Simulation summary

According to TASK, a regular N atom (as a self-trapping site) near the interface of SiO2 on Si3N4 (3.1 Å from interface 1 in a-Si3N4, coordinated by 3 Si) (remark: one site in one model; shallow levels aren't counted) has a stable charge with the Fermi level at the VBM of amorphous Si3N4 of 0.00 e and a stable charge with the Fermi level at the CBM of amorphous Si3N4 of -2 e.